Computed values

crystal & space group & case & theory & remark & result \\
\hline
MnCuSi & Cm & - & PBEsol & doubtful & density of electronic states g(E) within roughly 0.4 eV on either side of the Fermi level 0.578 states/eV per atom; spin polarization ratio near the Fermi energy -21.27 %; maximum spin magnetic moment on a single atom 1.790 μ_B \\
CuGaS$_{2}$ & R$\bar{3}$m & - & MACE-MPA-0+D3(BJ) (machine-learned potential) & - & ΔE$_{f}$ -0.45 eV atom⁻¹ \\
ordered Mg$_{0.4}$Cd$_{0.2}$Zn$_{0.4}$Se & I$\bar{4}$m2 & - & PBEsol & - & calculated smallest valence-to-conduction band gap at the same k-point 1.477 eV \\
Fe$_{3}$MnN$_{4}$ & Pmm2 & - & r²SCAN & - & calculated density 6.178 g/cm3; ⟨d$_{NN}$⟩ 1.809 Å \\
PbFe4As10O22 & P-1 & +1% biaxial strain in the (001) plane & HISS & not the ground state & calculated energy gap 3.15 eV \\
CoAg3Sn4 & P-3m1 & - & MACE-MPA-0 (machine-learned potential) & - & atomic volume 22.0 Å^3/atom \\
Nb$_{2}$FeS$_{6}$ & Cm & - & HSE06+D3 & doubtful & effective mass of electrons 0.80 m_0 \\
Cd2N & Pbcn & - & SevenNet-0 (machine-learned potential) & - & atomic volume 17.1 Å^3/atom \\
ordered In$_{0.8}$Al$_{0.2}$P$_{0.4}$As$_{0.6}$ & R3m & - & MACE-MPA-0 (machine-learned potential) & - & min. optical phonon freq. at Γ (imag. as negative) 33.68 cm^-1 \\
MgCd3Te4 & Fmm2 & - & HSE06 & - & calculated energy gap 1.94 eV \\
rock-salt InAs & - & - & r2SCAN-L & - & density of electronic states g(E) within roughly 0.2 eV on either side of the Fermi level 0.593 states/eV per atom; Fermi velocity averaged over the Fermi surface 7.380 10⁵ m/s \\
AgMg$_{2}$Br$_{5}$ & Cmcm & - & vdW-DF2 & - & ΔE$_{f}$ -1.44 eV atom⁻¹ \\